Simulation summary

With r²SCAN, we obtain for LaPdGa11 [C2/m, no. 12] a reflectivity at 450 nm of 76 %, a reflectivity at 550 nm of 76 %, a reflectivity at 633 nm of 78 % and a reflectivity at 650 nm of 78 %.
With r²SCAN, we obtain for Pd12InSn3 [P4/mmm, no. 123] a reflectivity at 450 nm of 63 %, a reflectivity at 550 nm of 66 %, a reflectivity at 633 nm of 67 % and a reflectivity at 650 nm of 68 %.
Calculations on Y2AlSi3 [Fmmm, no. 69] with r²SCAN yield a reflectivity at 450 nm of 55 %, a reflectivity at 550 nm of 64 %, a reflectivity at 633 nm of 65 % and a reflectivity at 650 nm of 64 %.
Calculations on ordered Hf0.5Zr0.25Ti0.25N [P2/m, no. 10] with r²SCAN yield a reflectivity at 450 nm of 66 %, a reflectivity at 550 nm of 81 %, a reflectivity at 633 nm of 87 % and a reflectivity at 650 nm of 87 %.